Calculated properties

elementary step CH<sub>2</sub>CHCCH* → CHCHCCH* + H* on the Si-terminated (011) surface of IrSi (axes b < a < c) by r2SCAN+rVV10//rev-vdW-DF2 (remark: the same calculation in rev-vdW-DF2 missed its lab check) -> E<sub>a</sub> from the adsorbed reactant 0.71 eV, transition-state energy referenced to the vapor-phase reactant -2.52 eV
SiH3N(C(CH3)(NCH3))(CH3) adsorbed on Si-terminated CoSi2(111) by detailed balance with unit sticking on rev-vdW-DF2 (remark: this method missed its lab check on binding energies) -> log10 of the rate constant for desorption in s⁻¹ at 200 °C 8.4, log10 of the rate constant for desorption in s⁻¹ at 300 °C 10.2, log10 of the rate constant for desorption in s⁻¹ at 400 °C 11.5
bare monoclinic HfO2(-111), C atom (in C4F5; bonded to 2 F and C, and to O of the surface) of reacted hexafluorobutadiene (split into C4F5 (on Hf and O) and F (on Hf)), coverage 0.76 per nm² by r2SCAN ΔSCF on r2SCAN+rVV10 geometries (remark: its lab check passed, but had no case like this; other products may be lower) -> C 1s core ionization energy (relative to the vacuum level of the surface with no adsorbate, calibrated using one experimental peak) 296.57 eV
In<sub>2</sub>O<sub>3</sub> (amorphous), O atom (bonded to 3 In; 3.10 Å from the defect) (the higher in coupling of 2 such) at an O vacancy holding one H (charge +1; as H on metal; the missing O was bonded to 3 In; nearest metals In at 2.1 Å, In at 2.3 Å, In at 3.1 Å, In at 3.7 Å and In at 3.9 Å) by LAK on r2SCAN geometries (remark: such values missed their lab check; a learned potential made the glass; includes a lasting rearrangement of the glass) -> ¹⁷O quadrupolar coupling constant C_Q 4.01 MHz
7 at.% F-doped silica glass (SiOF) modeled as Si<sub>36</sub>F<sub>8</sub>O<sub>68</sub>, reaction Si-F + H2 → Si-H + HF of one molecule with one Si-F bond, one 1.58 Å bond taken as typical, bond lengths at the attacked Si: 1.58 Å to F and 1.61, 1.61, 1.61 Å to O, outgoing F attached to 1 Si by r2SCAN+rVV10 (remark: the glass is a bond-switching model) -> theoretical gamma-point energy gap of the simulation cell before exposure to the molecule 6.46 eV, theoretical E<sub>g</sub>(Γ) of the cell in the reactant complex 6.50 eV, theoretical Γ-point band gap of the cell at the transition state 6.49 eV, theoretical zone-centre energy gap of the cell at the product geometry 6.50 eV
In-substituted wurtzite AlN (16.7% of all cation sites) with substitution limited to every second c-plane cation layer, unstrained Al<sub>40</sub>In<sub>8</sub>N<sub>48</sub> supercell by PBEsol -> piezoelectrically stiffened longitudinal sound velocity along the c axis 9.38 km s⁻¹
gas-phase dissociation Nb(NtBu)H2⁻ → Nb(NtBu)H⁻ + H by ωB97M-V//ωB97X-D3(BJ) (remark: not checked against measurements; a ground state's spin is unsure) -> energy of dissociation at 0 K 3.34 eV
amorphous In-Zn-O with In:Zn = 1:1, O atom (neighbours Zn at 1.95 Å (which has 3 O), In at 2.06 Å (4 O), In at 2.12 Å (5 O); 2.58 Å from the defect) at interstitial H (charge -1; as H on metal; nearest metals Zn at 1.6 Å, In at 2.1 Å, In at 2.3 Å, Zn at 2.6 Å and Zn at 3.1 Å) by HSE06 ΔSCF on r2SCAN geometries (remark: not checked against measurements; a learned potential made the glass; usually not the lowest form at this charge; includes a lasting rearrangement of the glass; without the cell's charged background, about 0.2 eV higher per unit of positive charge) -> O 1s binding energy relative to the average for oxygen in the defect-free film -0.35 eV
interstitial H near the SiO<sub>2</sub>/Si(111) interface, 0.1 Å deep in the amorphous SiO<sub>2</sub> measured from interface #2, number of Si bonds 2 for charge +1 e and 1 for charge -1 e by HSE06 (remark: one site in one model; this method missed its lab check) -> E<sub>t</sub> − E<sub>v</sub> (+1/-1), Si 0.89 eV, (+1/-1) charge transition level below the CBM of Si 0.23 eV, +1/-1 trap level above the valence band edge of amorphous SiO<sub>2</sub> 4.54 eV, E<sub>C</sub> − E<sub>t</sub> (+1/-1, a-SiO<sub>2</sub>) 2.93 eV
dissociation of an isolated MoF<sub>3</sub>(NH<sub>2</sub>) molecule into MoF<sub>2</sub>(NH<sub>2</sub>) and F⁻ upon capture of a free electron by CCSD(T)//ωB97X-D3(BJ) (remark: not checked against measurements) -> thermochemical threshold at 0 K 1.18 eV
gaseous CH3CH(CH3)NCCHNC(CH3)CH3 by PBE0-D3(BJ) -> shortest C-H distance 1.090 Å, largest C-H bond distance 1.10 Å, shortest C-C interatomic distance 1.320 Å, largest C-C bond distance 1.52 Å, shortest C-N distance 1.210 Å, largest C-N bond distance 1.47 Å
Ta4N3 in I4/mmm, Cu migration by the vacancy mechanism, an ordered alloy, on Ta's site, paired with a vacancy of Ta by RPBE on r2SCAN geometries (remark: not checked against measurements) -> impurity–vacancy binding energy (positive if attractive) 0.33 eV
PF<sub>2</sub>* → PF* + F* on Al/Co-terminated CoAl(110) by harmonic transition-state theory on r2SCAN+rVV10//rev-vdW-DF2 (remark: the same calculation in rev-vdW-DF2 missed its lab check on barriers; the slab's lower magnetic state isn't used) -> 200 °C forward rate constant, log10(k/s⁻¹) 9.6, 300 °C forward rate constant, log10(k/s⁻¹) 10.2, 400 °C forward rate constant, log10(k/s⁻¹) 10.6, lg(k<sub>rev</sub>/s⁻¹) at 300 °C, site-normalised, unit coverages 8.9
the aqueous oxidation of the Ge-Si bond of GeHF2-SiH3 (a cluster model of SiGe) by peracetic acid, 3 further explicit waters, etchant at 1 mol/L, multistep oxidation by ωB97M-V/C-PCM//B3LYP-D4 (remark: this method missed its lab check) -> complexation free energy at 25 °C (reactant complex minus separated reactants) 19.6 kJ mol⁻¹, Gibbs energy change on forming the intermediate (bond not yet broken) from the isolated reactants at 25 °C 77.5 kJ mol⁻¹, Gibbs energy of the second transition state relative to the separated reactants (2 Ge-O bonds form, Ge-Si breaks, O-O breaks and 2 H transfers, 25 °C) 86.9 kJ/mol, Gibbs energy ΔG of the post-reactive complex relative to the reactants at infinite separation (25 °C) -434.8 kJ mol⁻¹
Al(CH<sub>3</sub>)<sub>2</sub>(ads) + TiBr<sub>4</sub>(ads) → Al(CH<sub>3</sub>)<sub>2</sub>Br(ads) + TiBr<sub>3</sub>(ads) on Al-terminated γ-TiAl(110) by r2SCAN+rVV10//rev-vdW-DF2 (remark: the same calculation in rev-vdW-DF2 missed its lab check; the energy of spin polarization is rev-vdW-DF2's; a lower minimum lies just before the saddle; the slab's lower magnetic state isn't used) -> reaction barrier referenced to the separately adsorbed reactants 0.01 eV
gas-phase ion-pair formation e⁻ + NiF(dmamp) → Ni(dmamp)⁺ + F⁻ + e⁻, dmamp: 1-dimethylamino-2-methyl-2-propoxo by r2SCAN-D4//ωB97X-D3(BJ) (remark: not checked against measurements) -> thermochemical threshold at 0 K 8.32 eV
aqueous equilibrium [Ce(H2PO4)(H2O)7]²⁺ + H2O ⇌ [Ce(HPO4)(H2O)8]⁺ + H⁺, ligand, in any protonation state: phosphate by r2SCAN-D4/SMD//B3LYP-D4 with 12 explicit outer waters (remark: the same calculation in ωB97M-V/SMD missed its lab check; the method's mean absolute error on like measurements is 2.6 log units; Ce's f orbital was held fixed, which can move it by several kJ/mol) -> ionisation constant pKa at 25 °C 0.0
C54 TiSi2 in Fddd, interstitial He, in the lowest form on its migration path by RPBE (remark: a rival form or path lies close; not checked against measurements) -> defect relaxation volume 11.9 Å3
the gas-phase dissociation RuClBr⁺ → RuCl⁺ + Br by ωB97M-V//ωB97X-D3(BJ) (remark: not checked against measurements) -> energy of dissociation at 0 K 1.89 eV
otherwise hydrogen-covered silicon (110) surface, reaction SiH2CH3* → SiH* + CH4(g) (elimination from an adsorbed fragment; the group's CH3 leaves with one of its own H atoms) at two bonded surface atoms (Si-SiH2CH3 and Si-H), cell cross-section 1.25 nm² parallel to the surface by RPBE//r2SCAN+rVV10 (remark: not checked against measurements) -> reaction energy with products at infinite separation 1.48 eV, reaction energy with products still adsorbed 1.56 eV, E<sub>des</sub> of the gaseous product -0.08 eV
gas-phase reaction Zn(nPr)Cl → ZnCl + nPr by PBE0-D3(BJ) -> reactant Zn-C distance to the leaving group 1.927 Å, total Mayer-Wiberg bond order to the leaving ligand 0.65, relaxed bond stiffness (inverse compliance) of the bond being cleaved 225 N/m, total Bader charge of the departing ligand in the reactant complex -0.30 e, D<sub>e</sub> (frozen fragment geometries) 326 kJ mol⁻¹
hydrogen at the coincidence interface joining Cu(111) to bcc Ta(110), 0.78 nm² of interface per solute atom, supercell with 14:10 surface cells, rotation angle 10.2°, in-plane strains in Ta of 3.1% and -2.7% by RPBE (remark: the same calculation in r2SCAN missed its lab check; an idealized interface, with no sites tried inside the Ta; the conductor would break within itself first) -> Rice-Wang strengthening energy per solute atom (positive = strengthening, negative = embrittling), solute remaining on the Cu surface 0.12 eV
step in which adsorbed Al(CH<sub>3</sub>)<sub>2</sub> and adsorbed CuI react to give adsorbed Al(CH<sub>3</sub>)<sub>2</sub>I and adsorbed Cu on Al-terminated θ-CuAl<sub>2</sub>(001) by harmonic transition-state theory on RPBE//rev-vdW-DF2 (remark: the surface itself rearranges) -> lg(k<sub>rev</sub>/s⁻¹) at 300 °C, site-normalised, unit coverages 5.8
missing oxygen atom in amorphous In-Ga-Zn oxide with In, Ga and Zn in the atomic ratio 1:4:1, model 3 (174 atoms/cell) by r2SCAN + transition-state theory (remark: a learned potential made the glass; not checked against measurements) -> lg(D / cm² s⁻¹) at 100 °C, Fermi level at E<sub>C</sub>, with trapping at charge 0 -20.9, lg(D / cm² s⁻¹) at 200 °C, Fermi level at E<sub>C</sub>, with trapping at charge 0 -16.4, lg(D / cm² s⁻¹) at 300 °C, Fermi level at E<sub>C</sub>, with trapping at charge 0 -13.5, lg(D / cm² s⁻¹) at 400 °C, Fermi level at E<sub>C</sub>, with trapping at charge 0 -11.5